Simulation summary

Q: What does HSE give for Pb<sub>7</sub>ZnTe<sub>8</sub> (lead zinc telluride) (space group Pmmm)?
A: The theoretical smallest direct gap is 1.041 eV.